r2SCAN ΔSCF on r2SCAN+rVV10 geometries predicts that a surface Al atom (bonded to 6 Al, and to C of the adsorbate; 0.6 Å above the adsorbate-free surface's top heavy atom) beside reacted ZnEt2 (split into C2H5Zn (on Al) and C2H5 (on Al)) on bare Al(111) (coverage 0.91 per nm²) (remark: its lab check passed, but had no case like this; other products may be lower) has a BE(Al 2p3/2) relative to the Fermi edge with single-line experimental calibration of 72.51 eV, an Al 2p3/2 chemical shift referenced to the substrate's own Al 2p3/2 line of -0.14 eV, an initial-state component of the Al 2p3/2 binding energy shift with respect to the substrate line of -0.21 eV and a relaxation contribution to the Al 2p3/2 chemical shift with respect to the substrate peak of 0.07 eV.
r2SCAN+rVV10 gives a C atom (in C3H9Si; bonded to 3 H and Si; one of 3 alike) of the adsorbed product of the step O-H* + SiMe3(NMe2) → O-SiMe3* + HNMe2 on hydroxyl-terminated wurtzite ZnO(0001) with bridging OH at a surface density of 5.6 nm⁻² (at a coverage of 0.92/nm²) (remark: the slab has an unscreened polarization field; the product may have lower forms) a C-H bond length (min) of 1.09 Å, a max. C-H bond distance of 1.10 Å, a C-Si bond distance of 1.88 Å and a perpendicular height above the outermost heavy atom of the adsorbate-free substrate of 1.7 Å.
r2SCAN predicts that an Cs atom inserted into amorphous InGaZnO<sub>4</sub> (net charge +1, mean of per-cell minimum-energy sites) (remark: this method missed its lab check; a learned potential made the glass) has a minimum interatomic distance to Cs of 2.74 Å.
r2SCAN with HSE06 band edges predicts that interstitial As in BN (space group F-43m) (remark: a lower state may be missing; not converged with the cell's size; an unsure finite-size correction; the host's gap may be too narrow; the guest may have taken a host atom's site) has a (+3/+1) level relative to the valence band maximum of 1.61 eV and a (+3/+1) level's depth below the conduction band minimum of 4.18 eV.
rev-vdW-DF2 predicts that CH2NH adsorbed on Si-terminated HfSi(210) (axes b < c < a) (remark: this method missed its lab check) has an E<sub>ad</sub> (negative = bound) of -1.88 eV and a reaction energy to form it from the gases CH<sub>4</sub>, NH<sub>3</sub> and H<sub>2</sub> of 0.53 eV.
r2SCAN+rVV10 gives the etch step (*N)2(*NH)SiF + H2O(g) → (*N)(*NH)SiF(OH) + *NH (H2O breaking the Si-N back bond (to *N)) on β-Si<sub>3</sub>N<sub>4</sub>(0001) (OH: 6.0 nm⁻², NH: 6.0 nm⁻²) (computational cell spanning 1.50 nm² in the surface plane) (remark: the saddle covers only a later part of the step; the saddle may be that of another motion; the surface is metastable, as it has a lower form) a Δμ<sub>⊥</sub> per cell (initial surface → TS, outward positive) of 0.23 e Å.
harmonic transition-state theory on optB88-vdW//rev-vdW-DF2 gives Ta(NH)Br<sub>5</sub>* decomposition to TaBr<sub>5</sub>* and NH* over the N-terminated (10-11) facet of epsilon-TaN (remark: the same calculation in rev-vdW-DF2 missed its lab check on barriers; only an estimate, as no saddle converged; a reactant or product has no intact minimum; further bonds break past the saddle) a log₁₀ of the forward rate constant k<sub>f</sub> (s⁻¹) at 200 °C of 6.5, a log₁₀ of the forward rate constant k<sub>f</sub> (s⁻¹) at 300 °C of 7.6 and a log₁₀ of the forward rate constant k<sub>f</sub> (s⁻¹) at 400 °C of 8.3.
binary-encounter-Bethe (BEB) theory on Hartree-Fock orbitals with an ωB97M-V threshold gives gaseous YCl2(NCO) (name: dichloro(isocyanato)yttrium) (remark: not checked against measurements; Hartree-Fock's electronic state may differ from DFT's) an electron-impact TICS at 100 eV of 13.5 Å², an electron-impact TICS at 200 eV of 10.9 Å², an electron-impact TICS at 500 eV of 6.49 Å² and an electron-impact TICS at 1000 eV of 3.96 Å².
a collision-limit estimate on CCSD(T)//PBE0-D3(BJ) predicts that the gas-phase reaction GaCl2(NHEt) → GaCl2 + NHEt (remark: not checked against measurements) has an upper-bound log10 k(p→∞) at 200 °C, with k in s⁻¹ of -19.2, an upper-bound log10 k(p→∞) at 300 °C, with k in s⁻¹ of -12.5 and an upper-bound log10 k(p→∞) at 400 °C, with k in s⁻¹ of -7.8.
ωB97M-V//ωB97X-D3(BJ) gives gaseous HfCp(NH2) (name: amido(cyclopentadienyl)hafnium) (remark: spin-contaminated) a proportion of Hf 6s character in the vertically ionised molecular orbital of 50 %, a proportion of Hf 5d character in the vertically ionised molecular orbital of 44 % and a r.m.s. radius of the orbital that loses an electron on vertical ionisation of 1.8 Å.
r2SCAN gives an excess carbon atom in a-W<sub>2</sub>N (in the deepest energy well of each simulation box, averaged over boxes) (remark: a learned potential made the glass) a distance from C to the nearest host atom of 2.07 Å and a coordination number of C of 6.
HSE06 on r2SCAN+rVV10 geometries predicts that HfO<sub>2</sub>:Pb (Pca2₁, 6.25% cation-site substitution, 3.12% of O sites vacant for charge balance) (σ = 0, Hf<sub>30</sub>Pb<sub>2</sub>O<sub>62</sub> SQS (one configuration), lowest path found for P reversal of 32 f.u., no constraint on the path) (remark: not checked against measurements) has a ferroelectric switching energy barrier of 41.3 meV per formula unit.
scalar-relativistic ωB97M-V predicts that a free pair of neutral neon and cadmium atoms (lowest state found, referenced to the free atoms) (remark: not checked against measurements) has an interaction potential at an internuclear distance of 0.5 Å of 955.1 eV, an interaction potential at an internuclear distance of 0.6 Å of 537.8 eV, an interaction potential at an internuclear distance of 0.7 Å of 321.1 eV, an interaction potential at an internuclear distance of 0.8 Å of 200.9 eV, an interaction potential at an internuclear distance of 0.9 Å of 130.3 eV and an interaction potential at an internuclear distance of 1 Å of 86.26 eV.
PBEsol ΔSCF on r2SCAN+rVV10 geometries gives an O atom (in C4H11O3Si; bonded to C and Si) of the adsorbed product of the step O-Si(OEt)3* + H2O → O-Si(OH)(OEt)2* + EtOH (earlier: Si(OEt)4 binds at O-H and loses OEt as EtOH) on amorphous SiO<sub>2</sub> with 4.1 OH groups/nm² (at a coverage of 0.69/nm²) (remark: its lab check passed, but had no case like this; one small patch, and a learned potential made the glass; the surface is metastable, as it has a lower form; the product may have lower forms) a BE(O 1s) relative to E<sub>vac</sub> of the surface prior to adsorption (single-line experimental calibration) of 537.86 eV and an O 1s chemical shift referenced to the substrate's own O 1s line of -0.30 eV.
optB88-vdW//rev-vdW-DF2 gives the reaction Rh(C2H5)(PF3)2* + H* → Rh(PF3)2* + C2H6* on Rh(111) (remark: the same calculation in rev-vdW-DF2 missed its lab check) an E<sub>a</sub> relative to separately adsorbed reactants of 0.71 eV.
HSE06-D3//r2SCAN+rVV10 predicts that the H adatom on Cl-terminated Si(111), each top Si atom bearing one Cl (coverage 0.87 per nm², reacted: HCl (with Cl from the surface, unbound)) (remark: not checked against measurements; other products may be lower) has a ΔE<sub>ads</sub>, reactive, from the gas phase (exothermic < 0) of -0.65 eV.
r2SCAN ΔSCF on r2SCAN+rVV10 geometries gives a surface O atom (bonded to 3 Mo, and to Ru of the adsorbate; 0.1 Å above the adsorbate-free surface's top heavy atom; one of 2 alike) beside intact adsorbed (benzene)(1,3-cyclohexadiene)ruthenium on Mo(110) with one threefold-site O atom per two top-layer Mo atoms (2×1 periodicity) (at a coverage of 0.89/nm²) (remark: its lab check passed, but had no case like this; partly dissociated, with a bond stretched by over 18%; at best metastable, as a reacted form is lower) a BE(O 1s) relative to the Fermi edge with single-line experimental calibration of 530.43 eV.
HSE06 (relaxed in HSE06) gives Cl on O's site in amorphous In-Ga-Zn oxide (In:Ga:Zn = 1:3:6) (at an O site originally bonded to Ga at 1.82 Å, Ga at 1.83 Å, Zn at 1.98 Å, Fermi level at the conduction band minimum, against ½Cl2 and ½O2) (remark: a learned potential made the glass; not checked against measurements; one site in one model; the ion has left its site, so it's more like an interstitial near a neutral vacancy) a defect formation energy E^f[X^q] for q = -1 of 2.88 eV.
r2SCAN gives the coherent twin boundary on (111) in germanium (space group Fd-3m) (3% out-of-plane compression, with work against the resulting constant stress counted in the energy) (remark: not checked against measurements) a fault energy per unit area of 46.3 mJ/m².
scalar-relativistic r2SCAN gives a free pair of neutral aluminum and tungsten atoms (screened-to-unscreened ratio of the internuclear potential, for the lowest state found) (remark: not checked against measurements) a screening function χ at an internuclear separation of 0.6 Å of 0.0327, a screening function χ at an internuclear separation of 0.7 Å of 0.0224 and a screening function χ at an internuclear separation of 0.8 Å of 0.0160.
RPBE//rev-vdW-DF2 gives the reaction Sc(CH3)Cp2* + H* → ScCp2* + CH4* on Al/Sc-terminated Al3Sc(111) (remark: this method puts whole depositions too far uphill) a ΔE<sub>rxn</sub> (species adsorbed separately) of -0.68 eV.
r2SCAN+rVV10//rev-vdW-DF2 predicts that the reaction CH2NH* → CHNH* + H* on Pt(111) (remark: not checked against measurements) has a ΔE<sub>rxn</sub> (species adsorbed separately) of -0.24 eV.
ωB97M-V//ωB97X-D3(BJ) predicts that gaseous PFBr (name: bromofluorophosphorus) has an energy of the optimised cation relative to the vertically ionised molecule of -0.22 eV and an E(anion, optimized) − E(anion, neutral geometry) of -0.23 eV.
r2SCAN+rVV10 gives a free-standing (111) film of 5 cation layers cut from cubic (fluorite, Fm-3m) CeO2 (with 3 H2O taken up on each face per 51 Å² cell) (remark: not checked against measurements) a diagonal component of the surface stress tensor along the 7.67 Å cell edge (tension positive) of 1.10 N/m, a surface stress component perpendicular to the 7.67 Å axis (positive in tension) of 1.13 N/m and a magnitude of the surface shear stress along the 7.67 Å cell edge of 0.18 N/m.
PBE0-D3(BJ) on r2SCAN+rVV10 geometries predicts that the reaction Mg-O + HF → Mg-F + H-O of one molecule with one Mg-O bond in MgSiO<sub>3</sub> in non-crystalline form (one site selected for low TS energy, d(Mg–O) = 1.86 Å, ∠Mg–O–Si = 148°, attacked Mg with 5 O neighbors, leaving O with 1 Si and 1 Mg) (remark: the same calculation in r2SCAN+rVV10 missed its lab check on reaction energies; a learned potential made the glass; the search is unsure in glasses with a metal; the molecule falls apart with no barrier; the attacked bond doesn't fully break) has an energy of reaction from the separated gas molecule and glass, negative when energetically favored of -0.73 eV.
HSE06 on r2SCAN geometries gives an O atom (bonded to 2 In and 1 Zn; 3.42 Å from the defect) at interstitial H (charge -1; as H on metal; nearest metals In at 1.9 Å, In at 2.1 Å, In at 2.9 Å, In at 3.2 Å and In at 3.7 Å) in In-Ga-Zn oxide (amorphous, 3:1:1 metal atomic ratio) (remark: such values missed their lab check; a learned potential made the glass; usually not the lowest form at this charge; includes a lasting rearrangement of the glass) a C_Q(¹⁷O) of -5.12 MHz.
r2SCAN with a full core hole predicts that an O atom (neighbours In at 2.01 Å (which has 5 O), Ga at 2.04 Å (5 O), In at 2.12 Å (6 O), In at 2.20 Å (5 O)) in In-Ga-Zn oxide (amorphous, 10:1:1 metal atomic ratio) (pristine, quenched model 3, 1 eV broadening, energies calibrated against the measured ZnO peak) (remark: such values missed their lab check; a learned potential made the glass) has an O K-edge absorption onset at a cross section of 0.25 Mb of 531.91 eV, an O K-edge absorption centroid position in the 528–548 eV window of 538.93 eV, an E<sub>peak</sub> (O K-edge XAS, peak 1 of 2) of 533.3 eV and an O K-edge absorption peak energy (2nd of 2 peaks) of 539.5 eV.
rev-vdW-DF2 on r2SCAN+rVV10 geometries gives one Xe atom in hydrogenated amorphous SiC with 42 atomic percent hydrogen (simulated as Si<sub>40</sub>C<sub>44</sub>H<sub>60</sub>) (most stable location in one simulation box, center-to-nearest-atom distance in undisturbed glass: 2.87 Å, shortest contact: Xe···H 2.90 Å) (remark: not checked against measurements; the glass is a bond-switching model) a binding energy of the dissolved species in the host (free gas as zero, negative if bound) of -0.39 eV.
scalar-relativistic r2SCAN gives an isolated pair of neutral Sr and W atoms (lowest electronic state found) an energy gap between the two lowest electronic configurations found at 2.6 Å of 0.31 eV and an energy gap between the two lowest electronic configurations found at 2.8 Å of 0.67 eV.
r2SCAN+rVV10 gives a shorted capacitor of wurtzite Al0.75Sc0.25N (0001) between N-ended TaN(111) electrodes (8 cation planes thick, ordered alloy with zigzag chains of the rarer cation, rock-salt TaN strained to fit the film, abrupt single-domain model, planes counted from the interface that the polarization points away from) (remark: not checked against measurements; an electrode reconstructed) an out-of-plane polar shift between the cation and anion sublattices at cation layer 1 of 0.53 Å, an out-of-plane polar shift between the cation and anion sublattices at cation layer 2 of 0.56 Å, an out-of-plane polar shift between the cation and anion sublattices at cation layer 3 of 0.57 Å, an out-of-plane polar shift between the cation and anion sublattices at cation layer 4 of 0.56 Å, an out-of-plane polar shift between the cation and anion sublattices at cation layer 5 of 0.56 Å and an out-of-plane polar shift between the cation and anion sublattices at cation layer 6 of 0.56 Å.
ωB97X-D3(BJ) gives the gas-phase protolysis Zn(C2H5)2 + (CH3)2NNH2 → Zn(CH3N(CH3)NH)(C2H5) + C2H6 a Δ‡S at 298 K and 1 bar (singlet PES, referenced to separated reactants) of -174.5 J/(mol K) and a zero-point vibrational energy contribution to the enthalpy of activation from separated reactants along the singlet path of -10.8 kJ/mol.
binary-encounter-Bethe (BEB) theory on Hartree-Fock orbitals with an ωB97M-V threshold gives gaseous SnMe2(iPr) (name: isopropyldimethyltin) (remark: not checked against measurements) a k<sub>iz</sub> (Maxwellian, T<sub>e</sub> = 2 eV) of 9.7e-16 m³/s, a k<sub>iz</sub> (Maxwellian, T<sub>e</sub> = 3 eV) of 5.6e-15 m³/s, a k<sub>iz</sub> (Maxwellian, T<sub>e</sub> = 5 eV) of 3e-14 m³/s and a k<sub>iz</sub> (Maxwellian, T<sub>e</sub> = 10 eV) of 1.4e-13 m³/s.